DFT results

Compound, Symmetry, Functional, Result
LiMnH2, #166, r²SCAN, maximum local magnetic moment 3.16 Bohr magnetons; spontaneous magnetization 0.00 T; absolute spin polarisation at the Fermi level 0.0 %; energetic preference for ferromagnetism over the lowest-lying alternative ordering -65.7 meV per magnetic atom
Rb2TeBr2F4, #139, DD-r²SCANH with spin-orbit coupling, calculated electronic band gap 4.16 eV
Co3O2(BO3), P2/m, PBE+U, ρ_calc 5.22 g/cm^3
ordered Li2Sr0.5Ca0.5Si, #166, r²SCAN+rVV10, total magnetic moment per atom 0.00 Bohr magnetons per atom
cristobalite-type BAsO4, #82, "diffusion Monte Carlo on cohesion (with LDA's fixed nodes, against r²SCAN)", cohesive energy correction ΔE_coh from diffusion quantum Monte Carlo 0.03 eV atom⁻¹
Cu2CdO4, #227, r²SCAN, formation enthalpy -0.78 eV atom⁻¹
Pr2MgGe2, #127, GGA-PBE, modulus of rigidity 45 GPa; Young's modulus 109 GPa
Ca4MnO5, #71, r²SCAN+U, calculated electronic band gap 3.41 eV
AgMgAlF6, Pmc21, r²SCAN, ρ_calc 4.23 g/cm^3; cohesive energy 4.73 eV atom⁻¹
ScRuGe, #189, r²SCAN, B0 160 GPa
Ag2TiCl6, #148, r²SCAN+rVV10, volume per atom 22.5 Å3/atom
Cr2O2(TeO3), #40, r²SCAN+U, maximum local magnetic moment 2.44 Bohr magnetons; spontaneous magnetization 0.00 T; energetic preference for ferromagnetism over the lowest-lying alternative ordering -1 meV per magnetic atom